Computed values

Formula & Space group & Functional & Result \\
\hline
Na2CrH2F8 & C2/m & r2SCAN+U shifted to the HSE06 gap & n(589 nm) at 28° from c 1.46; refractive index at 589 nm for light polarized along b 1.53; refractive index n at 53° from [100] (λ = 589 nm) 1.53 \\
PaSrRb$_2$Te$_4$ & P2/m, monoclinic & r2SCAN+rVV10 shifted to the HSE06 gap & n(589 nm) at 37° from c 2.27; refractive index at 589 nm for light polarized along b 2.43; refractive index n at 20° from [100] (λ = 589 nm) 2.47 \\
MgNiMn3O8 & R-3m & r2SCAN+U shifted to the HSE06 gap & n$_o$(589 nm) 2.52; refractive index along the c axis at 589 nm 2.20 \\
Ca$_4$PrO$_{10}$B$_3$ & Cm, monoclinic & r2SCAN shifted to the HSE06 gap & n(589 nm) at 17° from c 1.72; refractive index at 589 nm for light polarized along b 1.74; refractive index n at 29° from [100] (λ = 589 nm) 1.75 \\
CrMgCl$_4$ & C2/c, monoclinic & r2SCAN+U+rVV10 shifted to the HSE06 gap & refractive index at 589 nm nearly normal to the bc plane 1.74; refractive index at 589 nm for light polarized along b 1.79; n(589 nm) at 3° from c 1.81 \\
CsAlP2Se3S4 & C2 & r2SCAN+rVV10 shifted to the HSE06 gap & refractive index along the c axis at 589 nm 2.28; refractive index at 589 nm for light polarized along b 2.42; refractive index n at 589 nm for polarisation normal to (100) 2.57 \\
CsIn2CrF6 & Pnnm & r2SCAN+U shifted to the HSE06 gap & RI at 589 nm (along a) 1.76; refractive index at 589 nm for light polarized along b 1.81; refractive index along the c axis at 589 nm 1.82 \\
BaCaMgSbP & Cmc21 & r2SCAN+rVV10 shifted to the HSE06 gap & RI at 589 nm (along a) 3.14; refractive index at 589 nm for light polarized along b 3.62; refractive index along the c axis at 589 nm 3.57 \\